C15 NbCo2 (space group Fd-3m, No. 227) by HSE12 => lowest ω_opt(Γ) (< 0 if imaginary) -54.49 cm⁻¹
RbO3 (space group P21) by PBEsol => E_f -0.63 eV/atom
SnSi5C6 (space group P31m, No. 157) by GW (G₀W₀@r2SCAN) => calculated direct gap Eg,dir 3.260 eV
BaSr2AlO (space group P4/mmm, No. 123) by PBEsol => K0 40 GPa
ScNbGe (space group P4/nmm, No. 129) by rev-vdW-DF2 => DOS within ~0.4 eV of EF 0.782 states/eV per atom
NiAs-type SnCu (space group P6_3/mmc, No. 194), shear strain of +4.5% between the [0001] and [11-20] directions by rMS-RPBEl => DOS within ~0.2 eV of EF 0.331 states/eV per atom, mean Fermi velocity ⟨vF⟩ 11.46 10⁵ m/s, strain energy Es 6.131 meV atom⁻¹, σ_shear 2.394 GPa
ZnCd3S2Se2 (space group Cm, No. 8) by PET-OMat-S (machine-learned potential) => max. Γ phonon freq. (computed cell) 264.6 cm⁻¹, E_mix (ref. Cd2SSe and Zn2SSe, both Cm) 14.79 meV atom⁻¹
Lu2TeSeH2 (space group P-6m2, No. 187), 1/1 superlattice by LDA => E_f -1.33 eV/atom
Sc2Co2MnFeGe4 (space group C222) by r2SCAN (remark: not the ground state) => DOS within ~0.2 eV of EF 0.446 states/eV per atom, spin polarization near the Fermi level -3.28 %, maximum atom-resolved spin moment 3.392 μ_B
AuSbSe2 (space group R-3m, No. 166) by HSE06 => E_f -0.10 eV/atom
MgTlSb (space group P4/nmm, No. 129) by PET-OMAD-S (machine-learned potential) => mean atomic volume 28.4 Å³ per atom
BaIrCl6 (space group R-3m, No. 166) by PBEsol => lowest ω_opt(Γ) (< 0 if imaginary) -40.25 cm⁻¹
Ba3SSe2 (space group Immm, No. 71) by SCAN+rVV10 => mean atomic volume 35.0 Å³ per atom
Li3MoO3F3 (space group R3, No. 146) by r2SCAN+D3(BJ)-ATM => static dielectric constant ε0 9.4
Rb4AuCl3 (space group Pm-3m, No. 221), in the K4AuCl3 lattice by PBEsol0 => calculated energy gap 4.73 eV
W4GaGe (space group P4/mmm, No. 123) by HISS+SOC => calculated energy gap 0.00 eV